Computed values

pristine rhodium (111) substrate, surface Rh atom (bonded to 9 Rh, and to Br of the adsorbate; 0.1 Å above the adsorbate-free surface's top heavy atom; one of 3 alike) beside intact adsorbed SiBr4, coverage 1.01 per nm²; PBEsol ΔSCF on r²SCAN+rVV10 geometries (remark: its lab check passed, but had no case like this; at best metastable, as a reacted form is lower); Rh 3d5/2 core-level binding energy relative to E_F (calibrated against one experimental peak) 306.85 eV; binding energy offset of the rhodium 3d5/2 photoemission peak from the substrate's own peak -0.37 eV
a-InZnO (In:Zn = 1:3), O atom (bonded to 1 In and 3 Zn; 3.08 Å from the defect) at an O vacancy with one H 2.5 Å away (charge -1; as H on metal; the missing O was bonded to 1 In and 3 Zn; the metals nearest to the vacant site are Zn at 1.5 Å, Zn at 1.7 Å, In at 2.1 Å, Zn at 2.1 Å and Zn at 3.1 Å); HSE06 on r²SCAN geometries (remark: such values missed their lab check; a learned potential made the glass; it may ionize in a larger cell; metals trap two of the electrons, and in HSE06 such forms are almost never as stable as charge +1); ¹⁷O quadrupolar coupling constant C_Q -2.15 MHz
vitreous GeO₂, reaction Ge-O + NH3 → Ge-NH2 + H-O of one molecule with one Ge-O bond, at one 1.76 Å bond picked as typical, with the attacked Ge bonded to O at 1.74, O at 1.75, O at 1.76 and O at 1.77 Å, and the leaving O to 2 Ge at an angle of 126° to the bond, at the transition state; r²SCAN+rVV10 (remark: a learned potential made the glass; other bonds change too; the highest of 2 saddles; the attacked bond doesn't fully break; a higher saddle may lie on the way); Bader charge on Ge at the site of attack 2.51 e; partial charge (Bader) on the leaving O -1.26 e; Bader charge of the molecule-derived N -1.33 e; Bader charge on the transferred H atom 0.65 e
bare tetragonal SrTiO3(001), TiO2-ended, ordered monolayer of the thiol C6H6S (R-SH → RS* + H*, R = phenyl, H* on a surface anion), 3.3 molecules per nm², 1 per cell; optB88-vdW on rev-vdW-DF2 geometries (remark: not checked against measurements); grafting energy per molecule from the vapour onto the ungrafted surface (favourable when negative) -1.63 eV
pristine tungsten (110) substrate, C atom (bonded to 3 H and C) of intact adsorbed RuCpEt(CO)2, coverage 0.88 per nm²; PBEsol ΔSCF on r²SCAN+rVV10 geometries (remark: not checked against measurements); core-level C 1s binding-energy shift (relative to C bonded to 3 H and C in gaseous RuCpEt(CO)2, after adding the adsorbate-free surface's work function) -0.69 eV
beta-silicon nitride, V_N-P_Si associate, on the N site with 3 Si neighbours at a mean 1.74 Å, net spin 0 μB at charge -2 and 1 μB at charge -3; r²SCAN (remark: it has rearranged away from the named sites; such barriers missed their lab check, and real ones can be far lower); E_b,n (classical, CC diagram, q = -2 before capture) 0.01 eV; electron capture barrier from Marcus theory (initial charge state -2) 0.03 eV
α-alumina (space group No. 167), point defect Ta_Al, net spin 2 μB at charge 0 and 3 μB at charge -1; DD-r²SCAN (remark: such values missed their lab check); vertical emission energy for radiative capture of an electron by the defect in charge state 0 1.23 eV; Franck-Condon photoionization energy for electron release from charge -1 3.49 eV; vertical emission energy for radiative hole capture at charge state -1 6.66 eV; optical ionization energy (vertical) for hole detrapping from charge 0 8.92 eV
an antiparallel bilayer of MoGe2N4 in AbBcBbA BaAcAaB stacking, sites lettered from the bottom, anions in capitals; LDA (remark: not checked against measurements); VBM relative to the vacuum level above -5.584 eV; conduction band minimum relative to the top vacuum level -4.705 eV
Ni(CH2CHCH)Cp adsorbed on Al-terminated NiAl(100); rev-vdW-DF2 (remark: this method missed its lab check); formation energy w.r.t. Ni(s) + CH₄(g) + H₂(g) 6.25 eV
the reaction Al(CH3)* → Al* + CH3* on Al-terminated Al3Ta(110) precovered with 17.2 Al per nm², 1.4 nm² cell; optB88-vdW//rev-vdW-DF2 (remark: this method puts whole depositions too far uphill; the surface itself rearranges); surface reaction energy ΔE, each adsorbate in its own cell 0.38 eV
bare GaN(10-10), C atom (bonded to 3 H and C; C-C 1.52 Å) of intact adsorbed SiH3(NiPr2), coverage 1.01 per nm²; r²SCAN on r²SCAN+rVV10 geometries (remark: at best metastable, as a reacted form is lower); atoms-in-molecules (AIM) charge on C in the ground state -0.04 e; Bader charge on core-ionised C, counting the hole's positive charge -1.12 e; ΔN_Bader of the adsorbate (core-hole state minus ground state, overestimates charge transfer) 0.13
Ir(Me-amd)(CO)₂ + HI → IrI(CO)₂ + HMe-amd (gas phase), HMe-amd: N,N'-dimethylacetamidine, Me-amd: N,N'-dimethylacetamidinate; ωB97M-V//ωB97X-D3(BJ) (remark: this method missed its lab check on transition metals' reaction enthalpies); heat of reaction ΔH at 298 K 47.7 kJ/mol; molar Gibbs energy change on reaction at 100 °C and a pressure of 1 bar 29.8 kJ/mol; molar Gibbs energy change on reaction at 200 °C and a pressure of 1 bar 24.0 kJ/mol; molar Gibbs energy change on reaction at 300 °C and a pressure of 1 bar 18.2 kJ/mol; molar Gibbs energy change on reaction at 400 °C and a pressure of 1 bar 12.3 kJ/mol